First-principles data

r2SCAN + a Boltzmann size-effect model run on PtLa (space group Cmcm), single-crystalline, (110) top surface, I ∥ [001], specularity parameter p = 0 at all surfaces (remark: not checked against measurements; its bulk resistivity comes from a calculation that missed its lab check) finished: resistivity of a 5 nm wide square wire at 295 K = 28.7 μΩ-cm, resistivity of a 10 nm wide square wire at 295 K = 21.3 μΩ-cm, resistivity of a 20 nm wide square wire at 295 K = 17.6 μΩ-cm
r2SCAN + a Boltzmann size-effect model run on Ni2Si (space group Pnma), (010) top surface, current along [100], single crystal with fully diffuse surfaces (remark: not checked against measurements; its bulk resistivity comes from a calculation that missed its lab check) finished: resistivity of a 5 nm wide square wire at 295 K = 34.9 μΩ-cm, resistivity of a 10 nm wide square wire at 295 K = 26.3 μΩ-cm, resistivity of a 20 nm wide square wire at 295 K = 21.7 μΩ-cm
r2SCAN + a Boltzmann size-effect model run on rock-salt TiN, single-crystalline, (111) top surface, I ∥ [10-1], specularity parameter p = 0 at all surfaces (remark: not checked against measurements; its bulk resistivity comes from a calculation that missed its lab check) finished: resistivity of a 5 nm wide square wire at 295 K = 28.7 μΩ-cm, resistivity of a 10 nm wide square wire at 295 K = 22.2 μΩ-cm, resistivity of a 20 nm wide square wire at 295 K = 19.1 μΩ-cm
PBEsol + a Boltzmann size-effect model run on AlPdLu (space group P-62m), single-crystalline, (11-20) top surface, I ∥ [0001], specularity parameter p = 0 at all surfaces (remark: not checked against measurements; its bulk resistivity comes from a calculation that missed its lab check; the lattice has imaginary phonons at 295 K in one or more functionals) finished: resistivity of a 5 nm wide square wire at 295 K = 22.3 μΩ-cm, resistivity of a 10 nm wide square wire at 295 K = 19.5 μΩ-cm, resistivity of a 20 nm wide square wire at 295 K = 18.1 μΩ-cm
r2SCAN + a Boltzmann size-effect model run on AlAg2Li (space group Fm-3m), (001) single crystal, in-plane transport perpendicular to [110], fully diffuse surface scattering (p = 0) (remark: not checked against measurements; its bulk resistivity comes from a calculation that missed its lab check) finished: resistivity of a 5 nm wide square wire at 295 K = 23.1 μΩ-cm, resistivity of a 10 nm wide square wire at 295 K = 13.8 μΩ-cm, resistivity of a 20 nm wide square wire at 295 K = 9.09 μΩ-cm
r2SCAN + a Boltzmann size-effect model run on Ni2LuGe2 (space group I4/mmm), single-crystalline, (110) top surface, I ∥ [1-11], specularity parameter p = 0 at all surfaces (remark: not checked against measurements; its bulk resistivity comes from a calculation that missed its lab check) finished: resistivity of a 5 nm wide square wire at 295 K = 37.3 μΩ-cm, resistivity of a 10 nm wide square wire at 295 K = 28.0 μΩ-cm, resistivity of a 20 nm wide square wire at 295 K = 23.5 μΩ-cm
r2SCAN + a Boltzmann size-effect model run on rutile-type IrO2, single-crystalline, (110) top surface, I ∥ [001], specularity parameter p = 0 at all surfaces (remark: not checked against measurements; its bulk resistivity comes from a calculation that missed its lab check) finished: resistivity of a 5 nm wide square wire at 295 K = 47.9 μΩ-cm, resistivity of a 10 nm wide square wire at 295 K = 29.7 μΩ-cm, resistivity of a 20 nm wide square wire at 295 K = 20.6 μΩ-cm
r2SCAN + a Boltzmann size-effect model run on C40 TaSi2 (space group P6222), (10-11) top surface, current in that plane and perpendicular to [-12-10], single crystal with fully diffuse surfaces (remark: not checked against measurements; its bulk resistivity comes from a calculation that missed its lab check) finished: resistivity of a 5 nm wide square wire at 295 K = 71.4 μΩ-cm, resistivity of a 10 nm wide square wire at 295 K = 48.1 μΩ-cm, resistivity of a 20 nm wide square wire at 295 K = 36.3 μΩ-cm
RPBE + a Boltzmann size-effect model run on CuS2 (space group Pnnm), no grain boundaries, completely diffuse surface scattering, orientation average (remark: not checked against measurements; its bulk resistivity comes from a calculation that missed its lab check) finished: resistivity of a 5 nm wide square wire at 295 K = 56.4 μΩ-cm, resistivity of a 10 nm wide square wire at 295 K = 42.6 μΩ-cm, resistivity of a 20 nm wide square wire at 295 K = 36.0 μΩ-cm, resistivity of a 50 nm wide square wire at 295 K = 32.4 μΩ-cm
r2SCAN + a Boltzmann size-effect model run on Ag2SrSi2 (space group I4/mmm), single-crystalline, (110) top surface, I ∥ [1-11], specularity parameter p = 0 at all surfaces (remark: not checked against measurements; its bulk resistivity comes from a calculation that missed its lab check) finished: resistivity of a 5 nm wide square wire at 295 K = 32.8 μΩ-cm, resistivity of a 10 nm wide square wire at 295 K = 20.8 μΩ-cm, resistivity of a 20 nm wide square wire at 295 K = 14.6 μΩ-cm
r2SCAN + a Boltzmann size-effect model run on α-ThSi2-type LaSi2 (space group I4_1/amd), single-crystalline, (111) top surface, I ∥ [1-10], specularity parameter p = 0 at all surfaces (remark: not checked against measurements; its bulk resistivity comes from a calculation that missed its lab check) finished: resistivity of a 5 nm wide square wire at 295 K = 51.6 μΩ-cm, resistivity of a 10 nm wide square wire at 295 K = 36.3 μΩ-cm, resistivity of a 20 nm wide square wire at 295 K = 28.8 μΩ-cm
r2SCAN with spin–orbit coupling + a Boltzmann size-effect model run on blue gold (In2Au), no grain boundaries, completely diffuse surface scattering, orientation average (remark: not checked against measurements; its bulk resistivity comes from a calculation that missed its lab check) finished: resistivity of a 5 nm wide square wire at 295 K = 31.3 μΩ-cm, resistivity of a 10 nm wide square wire at 295 K = 19.9 μΩ-cm, resistivity of a 20 nm wide square wire at 295 K = 14.1 μΩ-cm, resistivity of a 50 nm wide square wire at 295 K = 10.6 μΩ-cm
r2SCAN + a Boltzmann size-effect model run on Pt2MgCa2 (space group Immm), (001) single crystal, in-plane transport perpendicular to [100], fully diffuse surface scattering (p = 0) (remark: not checked against measurements; its bulk resistivity comes from a calculation that missed its lab check) finished: resistivity of a 5 nm wide square wire at 295 K = 23.9 μΩ-cm, resistivity of a 10 nm wide square wire at 295 K = 16.5 μΩ-cm, resistivity of a 20 nm wide square wire at 295 K = 12.5 μΩ-cm
r2SCAN + a Boltzmann size-effect model run on Al2IrLi (space group Fm-3m), (001) single crystal, in-plane transport perpendicular to [110], fully diffuse surface scattering (p = 0) (remark: not checked against measurements; its bulk resistivity comes from a calculation that missed its lab check) finished: resistivity of a 5 nm wide square wire at 295 K = 25.8 μΩ-cm, resistivity of a 10 nm wide square wire at 295 K = 17.8 μΩ-cm, resistivity of a 20 nm wide square wire at 295 K = 13.7 μΩ-cm
r2SCAN + a Boltzmann size-effect model run on Ni2YGe2 (space group I4/mmm), single-crystalline, (001) top surface, I ∥ [100], specularity parameter p = 0 at all surfaces (remark: not checked against measurements; its bulk resistivity comes from a calculation that missed its lab check) finished: resistivity of a 5 nm wide square wire at 295 K = 57.7 μΩ-cm, resistivity of a 10 nm wide square wire at 295 K = 43.5 μΩ-cm, resistivity of a 20 nm wide square wire at 295 K = 36.1 μΩ-cm
r2SCAN + a Boltzmann size-effect model run on Co2CaSi2 (space group I4/mmm), no grain boundaries, completely diffuse surface scattering, orientation average (remark: not checked against measurements; its bulk resistivity comes from a calculation that missed its lab check) finished: resistivity of a 5 nm wide square wire at 295 K = 45.0 μΩ-cm, resistivity of a 10 nm wide square wire at 295 K = 28.5 μΩ-cm, resistivity of a 20 nm wide square wire at 295 K = 20.0 μΩ-cm, resistivity of a 50 nm wide square wire at 295 K = 15.0 μΩ-cm